DFT results

crystal & symmetry & case & theory & remark & result \\
\hline
the gas-phase abstraction Al(CH3)3 + CF3 → Al(CH2)(CH3)2 + CHF3 & - & - & ωB97X-D3(BJ) & - & first reactant's reacting C–H bond length 1.10 Å; MBO of the reacting C–H bond in reactant 1 0.94; Hirshfeld atomic charge on aluminum in reactant 1 0.59 e; Hirshfeld (stockholder) charge on the carbon atom at the site of reaction in the first reactant -0.32 e \\
SiO$_{2}$(101) (α-cristobalite, 4.9 single silanols/nm²) & - & band of the bend of OH bonded to Hf and Si (mixed with the O-C stretch of CH3 bonded to O; one mode per cell) at the reacting site after the step O-Hf(OMe)3* + H2S → O-Hf(OMe)2(SH)* + MeOH (earlier: Hf(OMe)4 monomer binds at O-H and loses OMe as MeOH), in-plane cell area of 1.6 nm² & rev-vdW-DF2 & not checked against measurements; the product may have lower forms & IR intensity per cell from the dynamic dipole normal to the surface 160 km/mol \\
orthorhombic (oIII, Pca2_1) Hf$_{0.5}$Zr$_{0.5}$O$_{2}$ with 3.12% of its oxygen sites left vacant without charge compensation & - & (001) film, -2% biaxial strain, Hf$_{16}$Zr$_{16}$O$_{62}$ SQS cell, single domain, axis 1 = long axis, axis 3 ∥ P (fluorite reference) & PBEsol & not checked against measurements & elastic constant C$_{11}$ 429 GPa; elastic constant C$_{22}$ 377 GPa; elastic constant C$_{33}$ 374 GPa; elastic constant C$_{23}$ 139 GPa; elastic constant C$_{13}$ 138 GPa; elastic constant C$_{12}$ 196 GPa \\
clean GaAs(110) surface & - & neutral Se atom on As's site, A = 1.35 nm² per surface cell & r2SCAN+rVV10 & - & avg. Se-host bond length (top atomic layer) 2.50 Å; average bond distance ⟨r⟩ to the surrounding host atoms for Se in the second atomic plane 2.54 Å; average Se–host bond length for Se in the third atomic layer 2.57 Å; average bond length between Se and its host neighbors in the fourth atomic layer 2.55 Å; average bond length between a Se atom in the sixth atomic layer and its host neighbors 2.55 Å \\
amorphous oxide of In and Zn in the atomic ratio 2:1 & - & O atom (bonded to 1 In and 3 Zn; 3.51 Å from the defect) at an O vacancy (charge +2; the missing O was bonded to 2 In and 2 Zn; nearest metals Zn at 2.1 Å, In at 2.4 Å, Zn at 2.5 Å, In at 2.7 Å and In at 3.2 Å) & HSE06 on r2SCAN geometries & such values missed their lab check; a learned potential made the glass; the sign means little, as η is near 1 & ¹⁷O quadrupolar coupling constant C_Q -2.42 MHz \\
rhombohedral LaAlO3 & R-3c & Si on Al's site next to a vacancy of La, charge -2, C1 symmetry, atom: the defect's Si, with 6 O as neighbours & HSE06 at r2SCAN's lattice & - & Einstein frequency along the stiffest axis (all other atoms fixed) 508 1/cm \\
HCOOH* → HCOO* + H* on Mo(321) precovered with 7.2 Cl/nm² & - & in-plane cell area 1.11 nm² & rev-vdW-DF2 & this method missed its lab check on clean surfaces' barriers & E$_{TS}$ − E(separately adsorbed products) 1.17 eV; change in transition-state energy from the clean surface, with both energies relative to the gas 0.47 eV \\
interstitial O near the interface of SiO2 on Si(001) under 1.5% biaxial tension & - & 5.1 Å into the amorphous SiO2 from interface 2, bonded to 1 O + 1 Si at charge 0, bonded to 2 Si at charge -2 & TASK & one site in one model; the defect moves or rebonds away from this site; not converged with the cell's size; its depth differs with its charge; the same calculation in HSE06 missed its lab check & effective U for charge state -1 0.31 eV \\
reaction Ni(CH3C(O)CHC(CH2)O)(acac)* → Ni(acac)* + CH3C(O)CHC(CH2)O* on Al-terminated NiAl(100) & - & acac: acetylacetonate & harmonic transition-state theory on r2SCAN+rVV10//rev-vdW-DF2 & the same calculation in rev-vdW-DF2 missed its lab check on barriers; the barrier may be far too high, as the path may not begin at the reactant's lowest pose & 200 °C forward rate constant, log10(k/s⁻¹) 4.5; 300 °C forward rate constant, log10(k/s⁻¹) 6.2; 400 °C forward rate constant, log10(k/s⁻¹) 7.3; log10(k$_{rev}$/s⁻¹) at 300 °C, per site at unit coverages -2.7 \\
clean Ag(111) & - & ordered monolayer of the amine C10H6F17N (R-NH2 → RNH2*, R = 1H,1H,2H,2H-perfluorodecyl), 2.32 molecules/nm², 1 per cell & rev-vdW-DF2 & this kind of calculation missed its lab check; such tilts were far too large & chain tilt with respect to the substrate normal 56 deg \\
reaction Ir(EtCp)(CO)2* → Ir(EtCp)(CO)* + CO* on Ir(111) precovered with 5.6 NH per nm² & - & in-plane cell area 1.61 nm² & RPBE//rev-vdW-DF2 & the layer has a lower arrangement that the search missed; the barrier may be too high, as the path starts above the reactants' lowest state; the layer rearranges into a higher form than its reference, and a lower one may exist; the search may have missed a lower arrangement of the layer; it binds differently on the clean surface & change in transition-state energy from the clean surface, with both energies relative to the gas 2.23 eV \\
2H-MoS2 & P63/mmc & Cl on S's site next to N on S's site, 2H polytype, at the measured lattice, charge 0, C3v symmetry, local vibrational mode: the 2nd highest of 3 & HSE06 & - & mode frequency (harmonic) 577 1/cm \\
the reaction Ta(CH3O)4(NH)* → Ta(CH3O)3(NH)* + CH3O* on N-terminated ε-TaN(10-11) & - & - & harmonic transition-state theory on optB88-vdW//rev-vdW-DF2 & the same calculation in rev-vdW-DF2 missed its lab check on barriers; the barrier may be too low, as DFT didn't follow the whole path & 200 °C forward rate constant, log10(k/s⁻¹) 12.3; 300 °C forward rate constant, log10(k/s⁻¹) 12.5; 400 °C forward rate constant, log10(k/s⁻¹) 12.6; log10(k$_{rev}$/s⁻¹) at 300 °C, per site at unit coverages 1.7 \\
Nb & Im$\bar{3}$m, #229 & vacancy-mediated migration of iridium, on the Nb sublattice, in a pair with one Nb vacancy & PBEsol on r2SCAN geometries & the same calculation in r2SCAN missed its lab check on differences between solutes & Q with thermal equilibrium vacancies 4.57 eV; Q at fixed vacancy concentration 1.71 eV \\
gallium on the aluminum site near the Al$_{2}$O$_{3}$/GaN(0001) interface & - & depth 4.9 Å in a-Al$_{2}$O$_{3}$ from interface 2 with the N face (000$\bar{1}$) of GaN, site with 5 O neighbours & TASK & one site in one model; one charge is only metastable; includes a wider rearrangement of the stack; not converged with the cell's size; the same calculation in HSE06 missed its lab check & ε(0/-2) − E$_{VBM}$, GaN 4.01 eV; ε(-1/-2) − E$_{VBM}$, GaN 3.16 eV \\
the reaction CH3C* → CH3* + C* on Al/Ru-terminated RuAl(110) & - & - & harmonic transition-state theory on rev-vdW-DF2 & this method missed its lab check on barriers & 200 °C forward rate constant, log10(k/s⁻¹) -4.5; 300 °C forward rate constant, log10(k/s⁻¹) -1.5; 400 °C forward rate constant, log10(k/s⁻¹) 0.7; log10(k$_{rev}$/s⁻¹) at 300 °C, per site at unit coverages 2.9 \\
substitutional Y on the Hf site in the TiN(001)/m-HfO$_{2}$(010)/TiN(001) MIM stack, O-rich by 3.7 per nm² & - & 2.8 Å from the electrode's outermost atomic layer at interface 1, bonded to 6 O, 9.4×10¹³ cm⁻² & LAK & one site in one model & ΔN$_{Bader}$ of the electrode due to the defect (positive for electrons gained) -0.29; QTAIM atomic charge of Y 2.27 e \\
Ga dangling bond back-bonded to three As atoms near the Al$_{2}$O$_{3}$/In$_{0.5}$Ga$_{0.5}$As(110) interface & - & 1.2 Å into the In0.5Ga0.5As from interface 1, the upper (110) face of In0.5Ga0.5As against Al2O3, total charge 0, reaction: Ga-H → bare Ga + H on a nearby anion & HSE06 + transition-state theory with a kT/h prefactor & one path at one site in one model; not checked against measurements & order of magnitude, log10(k/s⁻¹), of the forward rate with zero-point vibrational energy correction at 125 °C -18.1; order of magnitude, log10(k/s⁻¹), of the forward rate with zero-point vibrational energy correction at 400 °C -5.2; log10 of the backward rate constant in s⁻¹, including ZPE correction, at 125 °C 3.4; log10 of the backward rate constant in s⁻¹, including ZPE correction, at 400 °C 7.5 \\
the aqueous equilibrium [Ca(C2HO4)(H2O)6]⁺ ⇌ [Ca(C2O4)(H2O)6] + H⁺ & - & ligand, in any protonation state: oxalate & r2SCAN-D4/SMD//B3LYP-D4 with 12 explicit outer waters & the same calculation in ωB97M-V/SMD missed its lab check; the method's mean absolute error on like measurements is 2.6 log units & acidity constant pK_a at 25 °C 1.7 \\
amorphous indium gallium zinc oxide with an atomic ratio of In:Ga:Zn = 1:1:2 & - & Zn atom (bonded to 4 O; to 3 O without the defect; 3.40 Å from the defect) at an O vacancy with one H 2.4 Å away (charge -1; as H on metal; the missing O was bonded to 1 In, 1 Ga and 2 Zn; the metals nearest to the vacant site are Zn at 1.5 Å, Zn at 1.6 Å, In at 2.0 Å, Ga at 3.0 Å and Ga at 3.6 Å) & LAK on r2SCAN geometries & such values missed their lab check; a learned potential made the glass; it may ionize in a larger cell; metals trap two of the electrons, and in HSE06 such forms are almost never as stable as charge +1; includes a lasting rearrangement of the glass & ⁶⁷Zn quadrupole coupling C_Q (eQV_zz/h) -24.0 MHz \\
amorphous indium gallium zinc oxide with an atomic ratio of In:Ga:Zn = 1:2:1 & - & O atom (neighbours Ga at 1.93 Å (which has 3 O), In at 2.15 Å (6 O), In at 2.22 Å (5 O); 2.9 Å from the defect) at an O vacancy holding one H (charge 0; as H on metal; the missing O was bonded to 1 In, 2 Ga and 1 Zn; nearest metals Ga at 1.8 Å, In at 1.9 Å, Zn at 2.6 Å, Ga at 2.6 Å and In at 3.6 Å) & HSE06 on r2SCAN geometries & not checked against measurements; a learned potential made the glass; this form is never the stable one in HSE06 & A$_{iso}$(¹⁷O) -58.4 MHz; principal ¹⁷O HFCC (smallest in magnitude) -44.4 MHz; intermediate-magnitude principal value of the ¹⁷O hyperfine tensor -44.8 MHz; principal value of A(¹⁷O) with the largest magnitude -86.0 MHz \\
wurtzite GaN & P63mc & B on Ga's site next to Mn on Ga's site, charge -1, spin 5/2, about C1 symmetry, nucleus: Ga with 4 N at 1.90 to 1.96 Å, 3.24 Å from the atom with the most spin & PBEsol on HSE06 geometries & the isotropic part lacks core polarization & A$_{iso}$(⁶⁹Ga) 13.6 MHz; ⁶⁹Ga anisotropic hyperfine parameter b (A∥ = a + 2b) 0.61 MHz \\
gas-phase dissociative ionization e⁻ + In(OH)(Me-amd)2 → In(Me-amd)2⁺ + OH + 2 e⁻ & - & Me-amd: N,N'-dimethylacetamidinato & B2GP-PLYP-D3(BJ)//ωB97X-D3(BJ) & not checked against measurements & thermochemical reaction threshold ΔE(0 K) 8.70 eV \\
amorphous oxide of Ga and Zn in the atomic ratio 2:1 & - & Ga atom (bonded to 4 O; 3.36 Å from the defect) at an O vacancy (charge +2; the missing O was bonded to 3 Ga; nearest metals Ga at 2.7 Å, Ga at 2.7 Å, Ga at 3.3 Å, Zn at 3.3 Å and Ga at 3.3 Å) & HSE06 on r2SCAN geometries & such values missed their lab check; a learned potential made the glass & C_Q (e²qQ/h) of ⁷¹Ga -29.2 MHz \\